r2SCAN run on Ag at the Σ13(431)[-111] symmetric tilt GB in bcc Mo, Mo-site substitution, solute areal density 0.99 nm⁻² finished: minimum Ag–Mo separation = 2.75 Å, net atomic charge of the Ag solute from Bader analysis = -0.46 e, GB expansion along the plane normal, referenced to the clean GB = 0.01 Å